First-principles data

Calculations on an O atom (bonded to 4 Ga; 3.63 Å from the defect) at an O vacancy (charge 0; the missing O was bonded to 3 Ga; nearest metals Ga at 1.7 Å, Ga at 1.7 Å, Ga at 2.1 Å, Ga at 3.1 Å and Ga at 3.2 Å) in Ga2O3 (amorphous) with LAK on r2SCAN geometries (remark: such values missed their lab check; a learned potential made the glass; the sign means little, as η is near 1) yield a C_Q(¹⁷O) of -2.20 MHz. Calculations on an O atom (bonded to 1 In, 1 Ga and 2 Zn; 3.90 Å from the defect) at an O vacancy (charge 0; the missing O was bonded to 1 In, 1 Ga and 1 Zn; nearest metals Ga at 1.5 Å, In at 1.8 Å, Zn at 2.5 Å, Ga at 3.3 Å and Ga at 3.5 Å) in amorphous InGaZnO_x (In/Ga/Zn molar ratio 1/4/1) with HSE06 on r2SCAN geometries (remark: such values missed their lab check; a learned potential made the glass) yield a C_Q(¹⁷O) of -2.68 MHz.